Simulation summary

When the reaction Ir(CH2CHCHCH2)(Cp)* + H* → Ir(CH2CHCHCH2)* + CpH* on Ir(111) is calculated with harmonic transition-state theory on RPBE//rev-vdW-DF2 (remark: the path may rise further; only an estimate, as no saddle converged), the log10 k_fwd (s⁻¹ per site, unit coverages) at 200 °C is -0.8, the log10 k_fwd (s⁻¹ per site, unit coverages) at 300 °C is 1.7, the log10 k_fwd (s⁻¹ per site, unit coverages) at 400 °C is 3.5 and the log₁₀(k_−1/s⁻¹), reverse step, per site with θ = 1 for each reacting adsorbate, T = 300 °C is -13.8.
We ran scalar-relativistic r2SCAN on the Si–Br pair (neutral atoms, isolated) (lowest electronic state found, interaction energy divided by the bare nuclear Coulomb repulsion) (remark: not checked against measurements) and found that its screening function at an interatomic distance of 0.5 Å is 0.0713, its screening function at an interatomic distance of 0.6 Å is 0.0485, its screening function at an interatomic distance of 0.7 Å is 0.0331, its screening function at an interatomic distance of 0.8 Å is 0.0236, its screening function at an interatomic distance of 0.9 Å is 0.0174 and its screening function at an interatomic distance of 1 Å is 0.0130.
When gaseous Mo(OB(OSiH3)2)(OH)F4 is calculated with ωB97X-D3(BJ), the dipole moment is 5.52 D.
When methanesulfonic acid adsorbed on a-HfO2 (6.7 OH/nm²) (slab cell with a surface area of 1.19 nm²) is calculated with optB88-vdW//r2SCAN+rVV10 (remark: not checked against measurements; one patch of a glass that a learned potential made), the molecular E_ads, negative for exothermic adsorption is -1.20 eV.
When the gas-phase reaction Hf(MeCp)2Me(OMe) → Hf(MeCp)2HMe + HCHO is calculated with transition-state theory on r2SCAN-D4//PBE0-D3(BJ) (remark: not checked against measurements; the saddle lies below the separated products), the log10 of the high-pressure-limit unimolecular rate constant k∞ in s⁻¹ at 200 °C is -13.6, the log10 of the high-pressure-limit unimolecular rate constant k∞ in s⁻¹ at 300 °C is -9.0 and the log10 of the high-pressure-limit unimolecular rate constant k∞ in s⁻¹ at 400 °C is -5.7.
When a Ga atom (with a share of the trapped electrons; neighbours O at 1.90, 1.92 and 1.95 Å; nearest metal Ga at 2.40 Å; 1.79 Å from the defect) at an O vacancy holding one H (charge -1; as H on metal; the missing O was bonded to 3 Ga; nearest metals Ga at 1.6 Å, Ga at 1.8 Å, Ga at 2.1 Å, Ga at 3.4 Å and Ga at 3.6 Å) in a-InGaZnO (In:Ga:Zn = 1:3:2) is calculated with HSE06 on r2SCAN geometries (remark: such values missed their lab check; a learned potential made the glass; metals trap two of the electrons, and in HSE06 such forms are almost never as stable as charge +1), the ⁷¹Ga QCC (C_Q) is -24.7 MHz and the EFG tensor asymmetry is 0.68.
When gaseous MnF2⁻ (quintet, anion of: manganese difluoride) is calculated with ωB97X-D3(BJ), the harmonic vibrational wavenumber (mode 1 of 4, in increasing order) is 120 cm⁻¹, the harmonic vibrational wavenumber (mode 2 of 4, in increasing order) is 120 cm⁻¹, the harmonic vibrational wavenumber (mode 3 of 4, in increasing order) is 488 cm⁻¹ and the harmonic vibrational wavenumber (mode 4 of 4, in increasing order) is 614 cm⁻¹.
When arsenic at a substitutional site next to zinc at a substitutional site in silicon-I (charge 0, spin 1/2, about Cs symmetry, nucleus: Si with 3 Si at 2.33 to 2.36 Å and 1 Zn at 2.41 Å, with the most spin, mean of 2 alike) is calculated with r2SCAN on HSE06 geometries, the spin density integrated over the atom's Voronoi cell is 0.142 electrons.
We ran ωB97X-D3(BJ) on gaseous MoH(SiHF2)Cp2 and found that its dipole moment is 5.05 D.
We ran r2SCAN+rVV10 on the reaction O-H* + Hf(MeCp)2Me2 → O-Hf(MeCp)2Me* + CH4 (Hf(MeCp)2Me2 = dimethylbis(methylcyclopentadienyl)hafnium) at a full inhibitor layer of bis(dimethylamino)dimethylsilane (bound by SiMe2(NMe2)2 + H* → SiC4H12N* + C2H7N; 2.1 per nm²), less one molecule per cell, on a-SiO2 (4.1 OH/nm²) (slab cell with a surface area of 1.45 nm²) (remark: one patch of a glass that a learned potential made; the reference layer relaxed to a lower form; the slab has a lower form) and found that its transition-state Bader charge of the reacting O atom is -1.50 e, its transition-state Bader charge of the reacting H atom is 0.54 e, its transition-state Bader charge of the reacting Hf atom is 2.18 e and its transition-state Bader charge of the reacting C atom is -0.51 e.
We ran DFT-r2SCAN on an O atom (bonded to 2 Ga and 1 Zn; 3.53 Å from the defect) at interstitial H (charge +1; as a hydroxyl; nearest metals Ga at 2.5 Å, Zn at 2.5 Å, Zn at 2.5 Å, Zn at 2.6 Å and Ga at 3.0 Å) in a-InGaZnO4 (remark: such values missed their lab check; a learned potential made the glass) and found that its ¹⁷O QCC (C_Q) is 5.12 MHz and its EFG tensor asymmetry is 0.43.
When a Si dangling bond (backed by two O and one Si) (charge +1; 1.0 Å into the amorphous SiO2 from the interface; nearest its centre are Si at 0.0 Å, O at 1.6 Å and O at 1.6 Å) in a stack of SiO2 on (110) silicon is calculated with PBEsol on HSE06 geometries (remark: atoms' shifts narrowly missed their lab check; one small model of the interface), the defect-induced initial-state Si 2p CLS of a single atom at 0.0 Å from the centre of the defect is 1.97 eV, the defect-induced initial-state O 1s binding-energy shift for one atom 1.6 Å from the defect center (lower-valued of 2 site types at that distance) is 1.50 eV, the defect-induced O 1s XPS binding energy shift in the initial-state approximation for the one atom of the higher-valued of 2 types located 1.6 Å from the center of the defect is 1.57 eV, the defect-induced initial-state Si 2p CLS of a single atom at 2.3 Å from the centre of the defect is 1.04 eV, the defect-induced initial-state Si 2p CLS of a single atom at 2.9 Å from the centre of the defect is 0.81 eV and the defect-induced initial-state Si 2p CLS of a single atom at 3.0 Å from the centre of the defect is 0.78 eV.